Task: estimate the r2SCAN result for IrAl [R-3m].
Answer: density of electronic states g(E) within roughly 0.2 eV on either side of the Fermi level 0.469 states/eV per atom and average vF 7.625 10⁵ m/s

Q: What does PBEsol give for the CuRbBr3 (010) surface [Pbcn] (film thickness 18.3 Å) (remark: not the ground state; doubtful)?
A: The density of electronic states g(E) within roughly 0.2 eV on either side of the Fermi level is 0.396 states/eV per atom.

Task: estimate the PBEsol result for the (11-20) surface of Ge3C [P-6m2] (5.4 Å film).
Answer: density of electronic states g(E) within roughly 0.2 eV on either side of the Fermi level 0.275 states/eV per atom

Q: What does WC give for the CsCl-type NiBe (110) surface (film thickness 11.0 Å)?
A: The density of electronic states g(E) within roughly 0.2 eV on either side of the Fermi level is 0.406 states/eV per atom.

Q: What does PBEsol give for the WGeSi (110) surface [I4mm] (film thickness 11.5 Å) (remark: doubtful)?
A: The density of electronic states g(E) within roughly 0.2 eV on either side of the Fermi level is 0.589 states/eV per atom.

Task: estimate the r2SCAN result for the SnGe (10-10) surface [P6_3/mmc] (film thickness 17.8 Å) (remark: doubtful).
Answer: density of electronic states g(E) within roughly 0.2 eV on either side of the Fermi level 0.427 states/eV per atom

Q: What does r2SCAN give for the In6PSb5 (10-10) surface [P-3m1] (film thickness 3.7 Å) (remark: doubtful)?
A: The density of electronic states g(E) within roughly 0.2 eV on either side of the Fermi level is 0.555 states/eV per atom.

Task: estimate the PW91 result for Pb2Ru [P4_2/mnm] (remark: doubtful).
Answer: density of electronic states g(E) within roughly 0.2 eV on either side of the Fermi level 0.359 states/eV per atom

Q: What does PBE give for the NiPt2 (0001) surface [P-3m1] (film thickness 12.9 Å)?
A: The density of electronic states g(E) within roughly 0.2 eV on either side of the Fermi level is 1.385 states/eV per atom, the spin polarization near EF is -58.17 % and the largest single-site spin moment (m_max) is 0.922 Bohr magnetons.

Task: estimate the r2SCAN result for NiCoSi2 [Pmc2_1].
Answer: density of electronic states g(E) within roughly 0.2 eV on either side of the Fermi level 0.316 states/eV per atom

Q: What does WC give for the (001) surface of Mo [Im-3m] (9.5 Å film)?
A: The density of electronic states g(E) within roughly 0.2 eV on either side of the Fermi level is 0.997 states/eV per atom.

Task: estimate the optB88-vdW result for the A7 elemental antimony (11-20) surface (film thickness 8.8 Å) (remark: doubtful).
Answer: density of electronic states g(E) within roughly 0.2 eV on either side of the Fermi level 0.181 states/eV per atom

Q: What does vdW-DF-cx give for ScSn3 [P63/mmc]?
A: The density of electronic states g(E) within roughly 0.2 eV on either side of the Fermi level is 0.613 states/eV per atom.

Q: What does r2SCAN give for the Cu3Ni (11-20) surface [R-3m] (film thickness 3.7 Å)?
A: The density of electronic states g(E) within roughly 0.2 eV on either side of the Fermi level is 0.757 states/eV per atom.

Task: estimate the PBEsol result for a film, in (0001) orientation, of Fe3Re (thickness ≈ 10 Å, indexed as {0001} in the underlying hexagonal cell, Ru substituted for the outermost Fe) (remark: doubtful).
Answer: density of electronic states g(E) within roughly 0.2 eV on either side of the Fermi level 1.038 states/eV per atom

Task: estimate the PBEsol result for the Al3Ni2Co (110) surface [P4/mmm] (film thickness 4.0 Å).
Answer: density of electronic states g(E) within roughly 0.2 eV on either side of the Fermi level 0.872 states/eV per atom